DFT-LDA run on BaCa3Ge2 in Pmc21, (010) surface, 9.0 Å film (remark: doubtful: it includes the strain energy of another functional's geometry) finished: surface formation energy = 0.82 J m-2
DFT-LDA run on CuGeAsSe in R3m, (11-20) slab, 7.9 Å slab (remark: doubtful: it includes the strain energy of another functional's geometry) finished: surface formation energy = 0.69 J m-2
r2SCAN meta-GGA run on Sc3Ga in Pm-3m, (111) slab, 10.0 Å slab finished: surface formation energy = 1.26 J m-2
r2SCAN meta-GGA run on LaRuSn3 in I4mm, (100) slab, 7.1 Å slab finished: surface formation energy = 0.98 J m-2
r2SCAN+SOC run on ScAuCuGa in F-43m, (110) slab, 6.7 Å slab (remark: doubtful: it includes the strain energy of another functional's geometry) finished: surface formation energy = 1.25 J m-2
DFT (PBEsol) run on rock-salt CrN in Fm-3m, (001) surface, 6.1 Å film (remark: not the ground state) finished: surface formation energy = 0.95 J m-2
r2SCAN+SOC run on MoAs2 in Cmc21, (110) surface, 9.3 Å film (remark: doubtful: it includes the strain energy of another functional's geometry) finished: surface formation energy = 1.56 J m-2
HSE06 hybrid DFT run on barite (BaSO4), (001) slab, 10.7 Å slab finished: surface formation energy = 0.34 J m-2
mBEEF run on CaZnSbH in R3m, (11-20) slab, 6.4 Å slab (remark: doubtful: it includes the strain energy of another functional's geometry) finished: surface formation energy = 0.50 J m-2
DFT-LDA run on LiScAuAl in F-43m, (110) slab, 4.5 Å slab (remark: doubtful: it includes the strain energy of another functional's geometry) finished: surface formation energy = 1.42 J m-2
rev-vdW-DF2 run on MgTaRh2 in I4/mmm, (100) slab, 8.4 Å slab (remark: doubtful: it includes the strain energy of another functional's geometry) finished: surface formation energy = 2.11 J m-2
r2SCAN+SOC run on HT-TiPtGe in Pnma, (010) surface, 7.7 Å film (remark: doubtful: it includes the strain energy of another functional's geometry) finished: surface formation energy = 2.03 J m-2
MS-B86bl run on SrBeAsH in P3m1, (11-20) surface, 9.9 Å film (remark: doubtful: it includes the strain energy of another functional's geometry) finished: surface formation energy = 0.64 J m-2
DFT-LDA run on Co in Fm-3m, (111) slab, 4.0 Å slab finished: surface formation energy = 2.62 J m-2; vs measured: Co (Fm-3m): mean surface energy = 2.282 J/m² (high temperature, near melting point)
DFT (PBEsol) run on CoPt3 in R-3m, (11-20) slab, 8.2 Å slab finished: surface formation energy = 2.43 J m-2
DFT (PBEsol) run on CsTlTeSe2 in C2/m, (010) surface, 5.4 Å film finished: surface formation energy = 0.16 J m-2
r2SCAN meta-GGA run on NbSiSb in P4/nmm, (100) surface, 7.3 Å film finished: surface formation energy = 1.70 J m-2
r2SCAN+SOC run on Ca2Sc2Sb2P in I4/mmm, (100) slab, 4.8 Å slab (remark: doubtful: it includes the strain energy of another functional's geometry) finished: surface formation energy = 0.63 J m-2
HSE06 hybrid DFT run on Ti6N2O in P-31m, (10-10) surface, 13.4 Å film (remark: doubtful: it includes the strain energy of another functional's geometry) finished: surface formation energy = 2.84 J m-2
r2SCAN+D3(BJ)-ATM run on Ag2CuAl4 in Imm2, (010) surface, 9.6 Å film (remark: doubtful: the cell's symmetry or starting geometry may have kept it from a lower structure) finished: surface formation energy = 1.29 J m-2
DFT (PBEsol) run on YCuP in I41md, (110) slab, 4.1 Å slab finished: surface formation energy = 1.52 J m-2
SevenNet-0 (machine-learned potential) run on Zr4RhGe in I422, (100) slab, 6.5 Å slab finished: surface formation energy = 1.93 J m-2
DFT (PBEsol) run on CaY2Ru in P4/mmm, (110) slab, 4.8 Å slab finished: surface formation energy = 0.92 J m-2
HSE06 hybrid DFT run on Ta6Nb in R-3, (10-10) slab, 10.6 Å slab (remark: doubtful: it includes the strain energy of another functional's geometry) finished: surface formation energy = 2.69 J m-2
DFT-LDA run on RbKC2 in Pnma, (010) surface, 5.7 Å film (remark: doubtful: it includes the strain energy of another functional's geometry) finished: surface formation energy = 0.32 J m-2
DFT-LDA run on Nb3V4Sn2 in P-3m1, (11-20) slab, 4.5 Å slab (remark: doubtful: it includes the strain energy of another functional's geometry) finished: surface formation energy = 2.17 J m-2
DFT (PBEsol) run on ordered AlAs0.6Sb0.4 in Cm, (010) slab, 4.2 Å slab finished: surface formation energy = 0.59 J m-2
HSE06 hybrid DFT run on Au3Ge2 in P-1, (100) slab, 9.8 Å slab (remark: doubtful: it includes the strain energy of another functional's geometry) finished: surface formation energy = 0.61 J m-2
r2SCAN meta-GGA run on PbClI in P4/nmm, (100) surface, 7.1 Å film finished: surface formation energy = 0.16 J m-2
r2SCAN meta-GGA run on CaPtSiGe2 in I4mm, (100) slab, 17.4 Å slab finished: surface formation energy = 0.80 J m-2
r2SCAN+rVV10 run on CaRhGa3 in I4mm, (100) slab, 12.6 Å slab (remark: doubtful: the cell's symmetry or starting geometry may have kept it from a lower structure) finished: surface formation energy = 1.27 J m-2
PET-OMAD-S (machine-learned potential) run on MgZrRh in P4/nmm, (100) slab, 16.2 Å slab finished: surface formation energy = 1.79 J m-2